- Zr₃GeO₈ (I4̄2m): r2SCANh calculated least direct gap 5.72 eV, density 6.02 g/cm³, energy above competing phases 3 meV/atom